Task: estimate the r2SCAN+rVV10//rev-vdW-DF2 result for the reaction Ru(C2H5)Cp(CO)2* → Ru(C2H4)Cp(CO)2* + H* on Ru(10-15) precovered with 1.8 (Cp) per nm² (supercell area of 1.69 nm²) (remark: the same calculation in rev-vdW-DF2 missed its lab check on clean surfaces' barriers; the barrier may be far too high, as the path may not begin at the reactant's lowest pose; it binds differently on the clean surface).
Answer: TS energy shift, covered minus clean surface, gas-referenced 0.31 eV

Q: What does r2SCAN+rVV10 give for the etch step (*Ge)SiCl3 + HCl(g) → *GeH + SiCl4(g) (HCl breaking the last Si-Ge back bond) on H-covered Ge(111) with one adatom bound to each topmost Ge (cell area 1.25 nm²)?
A: The change in outward dipole moment per cell from the initial surface to the transition state is -0.24 e Å, the Hirshfeld charge on the reacting Ge atom at the transition state is 0.06 e, the Hirshfeld charge on the reacting Si atom at the transition state is 0.31 e, the Hirshfeld charge on the reacting Cl atom at the transition state is -0.19 e, the Hirshfeld charge on the reacting H atom at the transition state is -0.03 e and the change in outward dipole moment per cell after the reaction step and removal of any gaseous product, relative to the surface before the step is 0.19 e Å.

Q: What does LAK on r2SCAN geometries give for an H atom (of a hydroxyl; nearest O at 1.015 and 1.54 Å; its O has Ga at 1.95 Å (which has 3 O), In at 2.16 Å (5 O)) at interstitial H (charge -1; as a hydroxyl; nearest metals Ga at 2.3 Å, In at 2.4 Å, Ga at 2.6 Å, In at 2.6 Å and In at 3.4 Å) in amorphous In-Ga oxide (In:Ga = 3:1) (remark: such values missed their lab check, which had only other elements; a learned potential made the glass; it may ionize in a larger cell; metals trap two of the electrons, and in HSE06 such forms are almost never as stable as charge +1)?
A: The C_Q(²H) is 0.151 MHz and the electric field gradient asymmetry parameter is 0.16.

Q: What does HSE give for F-doped amorphous Ga-Zn-O (one F_O, Ga:Zn = 1:1) (O site, d(O–Ga) = 1.85, 1.89 Å and d(O–Zn) = 2.12, 2.25 Å in the pristine structure) (remark: a learned potential made the glass; not checked against measurements; one site in one model)?
A: The Fermi level, counted upwards from the conduction band minimum, at which the ion takes two electrons and parts into a neutral O vacancy and a distant ion (charge +1) is 0.23 eV.

Q: What does r2SCAN+rVV10 give for a single W adatom on Mg(0001) (remark: this method missed its lab check on metal adatoms; the adatom is metastable, as it's lower once it enters or rearranges the surface)?
A: The ΔE_ads from the free atom (negative = exothermic) is -2.396 eV.

Task: estimate the r2SCAN+rVV10 result for the ligand transfer F* + Sn(acac)2 → acac* + SnF(acac), which hands acac to the added Zn atom (originally bonded to 5 F) on ZnF2(110) with one added ZnF2 unit (1.65 nm² cell) (remark: this method missed its lab check on barriers; a higher saddle may lie on the way; a lower path may exist; the saddle covers only a later part of the step).
Answer: activation barrier relative to the initial state 0.93 eV and E_TS − E_separated reactants -1.28 eV

Q: What does HSE06 ΔSCF on r2SCAN geometries give for an In atom (neighbours O at 2.09, 2.12, 2.18 and 2.18 Å; H at 1.81 Å; nearest metal Zn at 2.87 Å; 1.81 Å from the defect) at interstitial H (charge -1; as H on metal; nearest metals In at 1.8 Å, Zn at 1.9 Å, Ga at 2.7 Å, Zn at 2.8 Å and In at 3.6 Å) in a-InGaZnO (In:Ga:Zn = 2:1:2) (remark: not checked against measurements; a learned potential made the glass; usually not the lowest form at this charge; includes a lasting rearrangement of the glass; without the cell's charged background, about 0.2 eV higher per unit of positive charge)?
A: The In 3d core-level shift (CLS) from the mean In binding energy in the pristine film is 0.09 eV.

Q: What does r2SCAN on r2SCAN+rVV10 geometries give for a vacuum-separated HfO2 (-111) slab containing 6 cation layers and constructed from the monoclinic structure (space group P21/c) (adsorbate 2 H2O on each face, 2 Gd on Hf site(s) and 1 O vacancy per 44 Å² surface cell, dopants in the second cation layer from a face) (remark: not checked against measurements)?
A: The ΔE_sol (host + bixbyite Gd2O3 → doped host + monoclinic HfO2) is 0.555 eV per Gd.

Task: estimate the r²SCAN result for a free-standing (101) slab, 1.12 nm thick, of copper dialuminide (I4/mcm) (18 atomic layers thick, terminated on each side by Al 0.34 Å above the next Cu plane before relaxation, ordered top-side Cl adsorption at 4.3×10¹⁴ atoms/cm², [1-1-1] transport at 300 K, resolved by projection onto atom-centered spheres).
Answer: proportion of the total ballistic conductance G_bal in the chlorine adlayer 1.6 %, ballistic conductance projected onto layer 1 from the top (Al), normalised to the total 2.0 %, ballistic conductance projected onto layer 2 from the top (Cu), normalised to the total 7.7 %, ballistic conductance projected onto layer 3 from the top (Al), normalised to the total 3.9 %, ballistic conductance projected onto layer 4 from the top (Al), normalised to the total 3.7 % and ballistic conductance projected onto layer 5 from the top (Cu), normalised to the total 8.8 %

Q: What does harmonic transition-state theory on rev-vdW-DF2 give for the reaction Hdmap* → dmap* + H* on Al-terminated NiAl(100) (Hdmap: 1-dimethylamino-2-propanol, dmap: 1-dimethylamino-2-propoxide) (remark: this method missed its lab check on barriers)?
A: The log₁₀ of the forward rate constant k_f (s⁻¹) at 200 °C is 13.0, the log₁₀ of the forward rate constant k_f (s⁻¹) at 300 °C is 13.0, the log₁₀ of the forward rate constant k_f (s⁻¹) at 400 °C is 13.0, the log10(k_rev/s⁻¹) at 300 °C, per site at unit coverages is -1.8 and the base-10 logarithm of the reactive sticking coefficient at 300 °C is 0.0.

Task: estimate the HSE06 ΔSCF on r2SCAN+rVV10 geometries result for a C atom (bonded to 3 H and C; 0.4 Å below the adsorbate-free surface's top heavy atom; one of 2 alike) of intact adsorbed AlEt3 on dried amorphous SiO2 substrate with exposed, strained silicon sites and 1.4 × 10¹⁴ free OH groups per cm² (surface coverage 0.69 nm⁻²) (remark: not checked against measurements; one small patch, and a learned potential made the glass; the surface is metastable, as it has a lower form; at best metastable, as a reacted form is lower).
Answer: C 1s core-level shift with respect to C bound to 3 H and one C in gas-phase triethylaluminum -0.78 eV

Q: What does HSE06 ΔSCF on r2SCAN+rVV10 geometries give for a C atom (bonded to 2 H and 2 C) of intact adsorbed EtCOOH on HfO2(-111) (monoclinic, fluorinated, F coverage 18.3 nm⁻²) (surface coverage 0.76 nm⁻²) (remark: not checked against measurements; the surface is metastable, as it has a lower form; a bond of the surface opens)?
A: The core-level C 1s binding-energy shift (relative to C bonded to 2 H and 2 C in gaseous EtCOOH) is 0.29 eV.

Q: What does HSE06 + one-dimensional multiphonon theory give for Y on Ge's site in rutile GeO2 (P42/mnm) (net spin 1 μB at charge 0 and 0 μB at charge -1) (remark: from an extrapolated curve; near or past the s-wave limit, so it only shows fast capture; such values missed their lab check badly, and real capture can be far faster)?
A: The direct multiphonon hole capture cross-section at 300 K, charge state -1 is 5.3e-14 cm², the direct multiphonon hole capture cross-section at 150 K, charge state -1 is 2.6e-14 cm², the direct multiphonon hole capture cross-section at 450 K, charge state -1 is 7.8e-14 cm², the C_p (300 K, direct multiphonon capture, defect charge q = -1 before capture) is 5.4e-07 cm³/s and the E_a of the hole-capture cross-section σ_p(T) around 300 K (initial charge state q = -1) is 0.03 eV.

Q: What does RPBE give for diffusion of Al along the Ru(0001)–TiN(111) coincidence boundary, TiN being N-terminated (periodic interface cell with 16:13 surface cells, 13.9° between the lattices, TiN strain 0.3% × 0.3%) (remark: the same calculation in r2SCAN missed its lab check; an idealized interface)?
A: The activation energy for diffusion along [2-1-10] (including any defect formation energy) is 2.83 eV, the activation energy for diffusion along [01-10] (including any defect formation energy) is 2.83 eV, the activation energy in the easiest direction minus the bulk value is -1.60 eV and the effective boundary activation energy with segregation, Q_gb + E_seg, minus the bulk activation energy (lowest-Q direction) is -2.43 eV.

Task: estimate the PBEsol on HSE06 geometries result for substitutional molybdenum in diamond (carbon) (charge -1, spin 1/2, about D2d symmetry, nucleus: Mo with 12 C at 1.86 to 2.59 Å, part of the defect and with the most spin) (remark: transition-metal guests' couplings missed their lab check; the orbital term is left out, and may be large).
Answer: isotropic ⁹⁵Mo hyperfine coupling a 30.0 MHz and anisotropic ⁹⁵Mo hyperfine constant b (A∥ = a + 2b) -23.5 MHz

Q: What does r2SCAN+rVV10 on rescaled r2SCAN geometries give for sulfur at an interstitial site in tungsten monocarbide (P-6m2) (minimum-energy configuration, S uptake from S2 gas) (remark: not checked against measurements)?
A: The solution energy without ZPE correction is 5.18 eV and the ZPE-corrected solution energy (ZPE from r2SCAN) is 5.25 eV.

Q: What does RPBE ΔSCF on r2SCAN+rVV10 geometries give for an N atom (in C8H21N2Si; bonded to H, C and Si, and to Mo of the surface; one of 2 alike) of reacted SiH2(NHtBu)2 (split into C8H21N2Si (on Mo) and H (on Mo)) on bare Mo(110) surface (surface coverage 0.65 nm⁻²) (remark: not checked against measurements; other products may be lower)?
A: The core-level N 1s binding-energy shift (relative to N bonded to H, C and Si in gaseous SiH2(NHtBu)2, after adding the adsorbate-free surface's work function) is -0.43 eV.

Task: estimate the r²SCAN result for an O atom (bonded to 2 In and 1 Ga; 3.30 Å from the defect) at an O vacancy (charge 0; the missing O was bonded to 2 In and 1 Ga; nearest metals In at 1.7 Å, In at 1.9 Å, Ga at 2.6 Å, Ga at 3.1 Å and Ga at 3.4 Å) in a-InGaZnO (In:Ga:Zn = 3:2:1) (remark: not checked against measurements; a learned potential made the glass; with the core hole its sign may differ).
Answer: initial-state O 1s core-level binding energy shift relative to the O average in the defect-free film -0.39 eV and change in the atom's initial-state O 1s binding energy on introducing the defect -0.24 eV

Q: What does r²SCAN give for an O atom (bonded to 3 Ga; 3.74 Å from the defect) at an O vacancy with one H 3.0 Å away (charge -1; as H on metal; the missing O was bonded to 3 Ga; the metals nearest to the vacant site are Ga at 1.5 Å, Ga at 1.8 Å, Ga at 2.3 Å, Ga at 3.2 Å and Ga at 3.5 Å) in Ga2O3 in the amorphous phase (remark: such values missed their lab check; a learned potential made the glass; metals trap two of the electrons)?
A: The C_Q (e²qQ/h) of ¹⁷O is 5.09 MHz and the electric field gradient asymmetry parameter is 0.42.

Q: What does HSE06 ΔSCF on r2SCAN geometries give for a Ga atom (with a share of the trapped electrons; neighbours O at 1.89, 1.89 and 1.91 Å; nearest metal In at 2.58 Å; 3.81 Å from the defect) at an O vacancy holding one H (charge -1; as H on metal; the missing O was bonded to 3 Ga; nearest metals Ga at 1.7 Å, Ga at 1.8 Å, Ga at 2.2 Å, In at 3.2 Å and Ga at 3.4 Å) in amorphous In-Ga oxide (In:Ga = 1:5) (remark: not checked against measurements; a learned potential made the glass; metals trap two of the electrons, and in HSE06 such forms are almost never as stable as charge +1; without the cell's charged background, about 0.2 eV higher per unit of positive charge)?
A: The Ga 2p core-level shift (CLS) from the mean Ga binding energy in the pristine film is -0.98 eV.

Task: estimate the HISS result for an interface-adjacent H interstitial in the Al2O3/Al0.25Ga0.75N(0001) heterostructure (depth 4.6 Å in a-Al2O3 from interface 2 (N-face Al0.25Ga0.75N (000-1) against Al2O3), coordinated by 1 O at q = +1, by 1 Al at q = -1, E_F = E_VBM(Al0.25Ga0.75N), H2-molecule reference) (remark: one site in one model; its depth differs with its charge; not checked against measurements).
Answer: formation energy (q = +1) -2.95 eV

Q: What does LAK on r2SCAN geometries give for an In atom (bonded to 6 O at 2.08 to 2.31 Å) in amorphous indium-gallium oxide (2:1 In:Ga) (quenched, defect-free, sample ID 5) (remark: such values missed their lab check, which had only other elements; a learned potential made the glass)?
A: The ¹¹⁵In quadrupolar coupling constant C_Q is -256 MHz.

Q: What does optB88-vdW//rev-vdW-DF2 give for the surface reaction SiCl4* → SiCl3* + Cl* on silicon-terminated tetragonal MoSi2(112) precovered with 2.4 (CH3)3CN/nm² (supercell area of 1.65 nm²) (remark: the same calculation in rev-vdW-DF2 missed its lab check on clean surfaces' barriers; the barrier may be too high, as the path starts above the reactants' lowest state; the surface itself rearranges; the layer rearranges into a higher form than its reference, and a lower one may exist; the barrier may be too low, as DFT didn't follow the whole path)?
A: The activation energy from the adsorbed reactant is 1.55 eV and the E_TS relative to the gas-phase reactant is 0.99 eV.

Task: estimate the PBEsol on HSE06 geometries result for interstitial O (charge -2; 1.8 Å into the amorphous InGaZnO4 from the interface; nearest its centre are O at 0.0 Å, Zn at 1.9 Å and Ga at 1.9 Å) in a stack of amorphous SiO2 on an amorphous InGaZnO4 substrate (remark: atoms' shifts narrowly missed their lab check; one small model of the interface; includes a wider rearrangement of the stack).
Answer: initial-state Zn 2p XPS shift produced by the defect at a single atomic site 1.9 Å from its center -0.50 eV, initial-state Ga 2p XPS shift produced by the defect at a single atomic site 1.9 Å from its center -0.96 eV, initial-state In 3d XPS shift produced by the defect at a single atomic site 2.0 Å from its center -0.65 eV, defect-induced O 1s XPS binding energy shift in the initial-state approximation for the one atom of the lower-valued of 2 types located 2.6 Å from the center of the defect -0.90 eV, defect-induced ΔE_B(O 1s) (initial state, one atom 2.6 Å from the defect center, higher of 2 distinct values there) -0.62 eV and initial-state O 1s XPS shift produced by the defect at a single atomic site 2.7 Å from its center -0.76 eV